Simulation summary

[AM05] InSn in Pm-3m: ΔHf = 0.01 eV atom⁻¹
[PBE] lanthanum yttriate in P2_1/m (remark: doubtful: it includes the strain energy of another functional's geometry): ΔHf = -3.44 eV atom⁻¹
[SCAN] potassium tetrathioantimonate in I-43m: ΔHf = -1.06 eV atom⁻¹
[PBEsol] ordered Ba0.5Sr0.5TiS3 in P4/mmm (remark: doubtful: it includes the strain energy of another functional's geometry): ΔHf = -1.64 eV atom⁻¹
[PBEsol] Zn3Sb2 in Pn-3m: ΔHf = 0.18 eV atom⁻¹ [experiment: Zn3Sb2 (phase not stated): formation enthalpy -30.5 kJ/mol (298 K)]
[LDA] IrCuAl2 in P4mm (remark: doubtful: it includes the strain energy of another functional's geometry): ΔHf = -0.40 eV atom⁻¹
[r²SCAN+rVV10] TaSnTe4 in P2/m (remark: doubtful: it includes the strain energy of another functional's geometry): ΔHf = -0.26 eV atom⁻¹
[PBE] ScTiN2 in Pmmn: ΔHf = -1.82 eV atom⁻¹
[rev-vdW-DF2] TiPt2Se6 in P-3m1: ΔHf = -0.62 eV atom⁻¹
[PBEsol] LiPb in Fdd2: ΔHf = -0.24 eV atom⁻¹ [experiment: LiPb (ζ): formation enthalpy -61.2 kJ/mol]
[PET-MAD-S 1.6 (machine-learned potential)] Zr2N in P42/mnm: ΔHf = -1.42 eV atom⁻¹
[PBE+U] Ba5MoCr4O15 in Amm2: ΔHf = -2.62 eV atom⁻¹
[MS2] GeCO4 in F-43m (remark: doubtful: it includes the strain energy of another functional's geometry): ΔHf = -0.98 eV atom⁻¹
[r²SCAN] GaB3N2Sb2 in Pmm2 (remark: doubtful: it includes the strain energy of another functional's geometry): ΔHf = 0.49 eV atom⁻¹
[r²SCAN] Ba2SnPbO6 in P4/mmm: ΔHf = -2.21 eV atom⁻¹
[PBEsol] PtCu5 in P4/mmm: ΔHf = -0.04 eV atom⁻¹